{"compound": "the gas-phase reaction BCl3 → BCl2 + Cl", "method": "PBE0-D3(BJ)", "remark": "not checked against measurements", "Δ_rH(298 K) [kJ/mol]": 488.6, "reaction entropy ΔS at T = 298 K and p = 1 bar [J/(mol K)]": 146}
{"compound": "gas-phase reaction MoO2(acac)2 → MoO(acac)2 + O", "system": "acac: acetylacetonate", "method": "PBE0-D3(BJ)", "remark": "not checked against measurements; a ground state's spin is unsure", "Δ_rH(298 K) [kJ/mol]": 511.1, "reaction entropy ΔS at T = 298 K and p = 1 bar [J/(mol K)]": 143}